{"formula": "WFe2Ni", "sg": "No. 123", "case": "biaxially strained by -1.6% in the (001) plane", "xc": "PBEsol+SOC", "electronic DOS in a window of about ±0.2 eV centered on the Fermi energy [states/eV per atom]": 0.787, "largest single-site spin moment (m_max) [Bohr magnetons]": 1.023, "maximum absolute m_orb over all atomic sites [Bohr magnetons]": 0.036}
{"formula": "InGa3NSb3", "sg": "No. 156", "xc": "GGA-PBEsol", "electronic DOS in a window of about ±0.2 eV centered on the Fermi energy [states/eV per atom]": 0.268}
{"formula": "W2VS5Te", "sg": "No. 156", "xc": "r²SCAN", "electronic DOS in a window of about ±0.2 eV centered on the Fermi energy [states/eV per atom]": 0.166, "spin polarisation near the Fermi level [%]": -61.89, "largest single-site spin moment (m_max) [Bohr magnetons]": 0.936}
{"formula": "WRu4", "sg": "No. 87", "xc": "r²SCAN-L", "electronic DOS in a window of about ±0.2 eV centered on the Fermi energy [states/eV per atom]": 1.025}
{"formula": "cubic niobium carbide", "xc": "OFR2", "electronic DOS in a window of about ±0.2 eV centered on the Fermi energy [states/eV per atom]": 0.368, "average vF [10⁵ m/s]": 8.032}
{"formula": "Sc2AuGa3", "sg": "No. 156", "case": "shear strain of +5.4% between the [0001] and [11-20] directions", "xc": "HSE", "electronic DOS in a window of about ±0.2 eV centered on the Fermi energy [states/eV per atom]": 0.175}
{"formula": "V2Cr2Al5", "sg": "Immm", "case": "+2% biaxial strain in the (001) plane", "xc": "GGA-PBEsol", "electronic DOS in a window of about ±0.2 eV centered on the Fermi energy [states/eV per atom]": 0.763, "spin polarisation near the Fermi level [%]": -3.69, "largest single-site spin moment (m_max) [Bohr magnetons]": 1.293, "strain energy per atom [meV/atom]": 8.975, "half-trace of the in-plane stress tensor (compression negative) [GPa]": 5.146}
{"formula": "MgCd3Ga5", "sg": "No. 42", "case": "shear strain of +2.4% between the [100] and [001] directions", "xc": "vdW-DF-cx", "electronic DOS in a window of about ±0.2 eV centered on the Fermi energy [states/eV per atom]": 0.362}
{"formula": "PdPt2NiGe2", "sg": "No. 156", "case": "+3% strain along [1-100], no Poisson relaxation", "xc": "LDA", "electronic DOS in a window of about ±0.2 eV centered on the Fermi energy [states/eV per atom]": 0.406}
{"formula": "MgGe2", "sg": "I4/mmm", "xc": "MS-B86bl", "electronic DOS in a window of about ±0.2 eV centered on the Fermi energy [states/eV per atom]": 0.447, "average vF [10⁵ m/s]": 11.49, "E − E(R-3m) [meV/atom]": 64.78}
{"formula": "In4SSe3Te2", "sg": "R3m", "xc": "r²SCAN+D3(BJ)", "electronic DOS in a window of about ±0.2 eV centered on the Fermi energy [states/eV per atom]": 0.161}
{"formula": "Zr3NbTi2Ge4", "sg": "No. 38", "case": "biaxially strained by -1.6% in the (100) plane", "xc": "PBEsol+SOC", "electronic DOS in a window of about ±0.2 eV centered on the Fermi energy [states/eV per atom]": 0.871}